DFT results

orthorhombic Mg3MoN4 in Pmn2_1 was studied in r2SCAN, where its E_form equals -1.00 eV/atom. Within PBEsol, orthorhombic TiTa2Pt in Ama2 is found to have an E_form of -0.55 eV/atom.